When a (101) slab of CdGa<sub>3</sub>P<sub>5</sub>Sn (space group P1) is calculated with r2SCAN+rVV10, the E<sub>surf</sub> is 1.0 J m⁻².

We ran DFT (r2SCAN) on O<sub>16</sub>Po<sub>7</sub>Pt (space group C2/c) and found that its V/N is 14 Å3/atom.

We ran r2SCAN+rVV10 on S<sub>2</sub>Se<sub>4</sub>SiW<sub>2</sub> (space group P-3m1) and found that its ΔE<sub>f</sub> is -0.6 eV/atom.

When CdSb<sub>3</sub>Zn<sub>2</sub> (space group Pnnm) is calculated with DFT (r2SCAN), the net magnetization is 0.0 Bohr magnetons per atom.

When a (101) slab of AsGaSi (space group P2<sub>1</sub>2<sub>1</sub>2<sub>1</sub>) is calculated with DFT (r2SCAN) (remark: may be polar), the E<sub>surf</sub> is 0.8 J m⁻².

When orthorhombic InS is calculated with r2SCAN+rVV10, the ΔE<sub>f</sub> is -0.7 eV/atom. Experimentally, it has a formation enthalpy of -32 kcal/mol, or -0.694 eV/atom (298 K).

We ran r2SCAN+U on CsMo<sub>3</sub>Na<sub>2</sub>O<sub>6</sub> (space group P-3m1) and found that its mass density is 5.88 g/cm3.

We ran DFT (r2SCAN) on PdPt<sub>4</sub>S<sub>5</sub> (space group Cccm) and found that its bulk modulus B is 136 GPa.

When GeMg<sub>13</sub>O<sub>12</sub> (space group R-3m) is calculated with DFT (r2SCAN), the polarised reflectance contrast ΔR at 555 nm is 2 points.

We ran DFT (r2SCAN) on S<sub>2</sub>TeZn<sub>3</sub> (space group Cc) and found that its r2SCAN-BTE κ<sub>l</sub> ∥ a at 300 K is 14.67 W m⁻¹ K⁻¹, its lattice thermal cond. κ<sub>latt</sub> ∥ b (T = 300 K, r2SCAN, Boltzmann eq.) is 12.56 W m⁻¹ K⁻¹, its phonon thermal conductivity along the c axis at 300 K from r2SCAN Boltzmann transport calculations is 13.84 W m⁻¹ K⁻¹, its phonon MFP at 50% of cumulative κ<sub>L</sub> at 300 K from the Boltzmann transport equation with r2SCAN is 219.0 nm, its isotopically pure average lattice thermal conductivity at 300 K (r2SCAN, BTE) is 14.42 W m⁻¹ K⁻¹ and its proportion of heat-carrying phonon scattering due to four-phonon interactions in an r2SCAN BTE calculation at 300 K is 16.9 %.

We ran DFT (r2SCAN) on Pd<sub>2</sub>V (space group Immm) and found that its ΔE<sub>f</sub> is -0.3 eV/atom.

When GeLiS<sub>2</sub> (space group R-3m) is calculated with r2SCAN+rVV10, the ω<sub>p</sub>,a is 4.30 eV, the b-axis plasma frequency is 4.30 eV, the Drude plasma frequency for E ∥ c is 3.10 eV and the maximum plasma frequency over all directions is 4.30 eV.